First-principles data

MnBiF6 (P-1)
functional: r2SCAN+U+rVV10
remark: the magnetic order is undecided
maximum magnetic moment on an individual atom: 3.32 Bohr magnetons
μ_0M: 0.43 T
energy of the lowest non-ferromagnetic order relative to the ferromagnetic state: 0.0 meV per magnetic atom